DFT (PBEsol) predicts that Co₆Ti₂B(111) surface (Fm3̄m) (12.5-Å-thick slab) has a surface energy γ of 2.99 J/m^2.
HSE12s predicts that AlRuZr(101̄0) surface (P6̄2m) (21.0-Å-thick slab) (remark: doubtful: it includes the strain energy of another functional's geometry) has a surface energy γ of 1.90 J/m^2.
hybrid DFT (HSE06) predicts that the (001) surface of Pt8In (I4/mmm) (3.9 Å film) (remark: doubtful: it includes the strain energy of another functional's geometry) has a surface energy γ of 1.93 J/m^2.
Experimentally, ZrO2 (monoclinic, P21/c) has a mean surface energy of 1.9 J/m² (surface enthalpy, derived from calorimetric data). rigid-ion Morse (force field) gives a (110)-oriented surface of baddeleyite (ZrO₂) (10.9-Å-thick slab) a surface energy γ of 2.39 J/m^2.
DFT (r2SCAN) predicts that the (001) surface of Rh2B (Pnnm) (9.4 Å film) has a surface energy γ of 2.69 J/m^2.
DFT (PBEsol) predicts that the (110) surface of Mg3AgCu2 (P4/mmm) (4.4 Å film) has a surface energy γ of 0.97 J/m^2.
DFT (PBEsol) gives the (110) surface of TaCo2In (Fm-3m) (6.4 Å film) a surface energy γ of 2.04 J/m^2.
DFT (PBEsol) gives a (010)-oriented surface of lapieite (NiCuSbS₃) (7.4-Å-thick slab) a surface energy γ of 0.66 J/m^2.
DFT (r2SCAN) gives Fe₄MoHf₅(110) surface (P4/mmm) (8.8-Å-thick slab) a surface energy γ of 2.17 J/m^2.
hybrid DFT (HSE06) predicts that the (110) surface of AgCu5 (P4/mmm) (5.6 Å film) (remark: doubtful: it includes the strain energy of another functional's geometry) has a surface energy γ of 1.23 J/m^2.
DFT (r2SCAN) predicts that body-centered cubic Sr(111) surface (10.8-Å-thick slab) has a surface energy γ of 0.45 J/m^2.
DFT (PBEsol) predicts that a (010)-oriented surface of güggenite (Cu₂MgO₃) (18.7-Å-thick slab) has a surface energy γ of 1.42 J/m^2.
DFT (r2SCAN) predicts that Co₃Ti₂Y(110) surface (P4/mmm) (6.3-Å-thick slab) has a surface energy γ of 1.75 J/m^2.
optB88-vdW predicts that RuTaTi₄(110) surface (C2/m) (11.6-Å-thick slab) (remark: doubtful: it includes the strain energy of another functional's geometry) has a surface energy γ of 2.40 J/m^2.
PET-OMAD-S+D3(BJ) (machine-learned potential) gives TlCs₂Cl₅(100) surface (I4mm) (7.7-Å-thick slab) a surface energy γ of 0.20 J/m^2.
SCAN+rVV10 predicts that Ag₂Pt₇(0001) surface (P3̄1m) (6.9-Å-thick slab) (remark: doubtful: it includes the strain energy of another functional's geometry) has a surface energy γ of 1.78 J/m^2.
PET-MAD-S 1.6 (machine-learned potential) predicts that the (001) surface of BiF2Cl (Cmcm) (3.6 Å film) has a surface energy γ of 0.33 J/m^2.
DFT (PBEsol) gives ordered Ga₀.₄Al₀.₆As₀.₆Sb₀.₄(100) surface (I4̄m2) (8.3-Å-thick slab) a surface energy γ of 0.64 J/m^2.
HISS predicts that the (001) surface of Mg4Co (C2/c) (7.8 Å film) (remark: doubtful: it includes the strain energy of another functional's geometry) has a surface energy γ of 0.86 J/m^2.
hybrid DFT (HSE06) gives the (100) surface of ScFeC2 (P4/nmm) (5.0 Å film) (remark: doubtful: it includes the strain energy of another functional's geometry) a surface energy γ of 1.68 J/m^2.
PET-OMat-S (machine-learned potential) gives the (100) surface of LaPtGa2Al (Imm2) (8.5 Å film) a surface energy γ of 1.09 J/m^2.
DFT (PBEsol) gives Mg₃Ca(0001) surface (P6₃/mmc) (10.6-Å-thick slab) a surface energy γ of 0.64 J/m^2.
HSEsol gives ordered Zr₀.₅Ti₀.₅Si₂(010) surface (P1̄) (5.0-Å-thick slab) (remark: doubtful: it includes the strain energy of another functional's geometry) a surface energy γ of 1.78 J/m^2.
BLYP gives Mg₃BN₃(110) surface (P4/mmm) (4.4-Å-thick slab) (remark: doubtful: it includes the strain energy of another functional's geometry) a surface energy γ of 0.49 J/m^2.
r2SCAN+D3(BJ) predicts that the (010) surface of HfZrGe2 (Pmc21) (16.0 Å film) has a surface energy γ of 2.52 J/m^2.
PET-MAD-S 1.6 (machine-learned potential) gives ZnCuPt₂(100) surface (I4/mmm) (4.0-Å-thick slab) a surface energy γ of 1.91 J/m^2.
DFT (PBEsol) predicts that Al₄CuCo₃(110) surface (P2/m) (4.6-Å-thick slab) has a surface energy γ of 1.83 J/m^2.
TM predicts that InPtSr(010) surface (Pnma) (9.1-Å-thick slab) (remark: doubtful: it includes the strain energy of another functional's geometry) has a surface energy γ of 1.01 J/m^2.
r2SCAN+rVV10 predicts that Au₈PdMg₂(001) surface (C2/m) (18.6-Å-thick slab) (remark: doubtful: it includes the strain energy of another functional's geometry) has a surface energy γ of 1.46 J/m^2.
MACE-MPA-0 (machine-learned potential) gives the (10-10) surface of ScNiAl (P-62m) (5.9 Å film) a surface energy γ of 1.54 J/m^2.
BLYP predicts that RhRuHf₂(110) surface (P4/mmm) (4.5-Å-thick slab) has a surface energy γ of 1.39 J/m^2.
r2SCAN+SOC gives BiCuBaTe₃(010) surface (P2₁/m) (4.4-Å-thick slab) (remark: doubtful: it includes the strain energy of another functional's geometry) a surface energy γ of 0.30 J/m^2.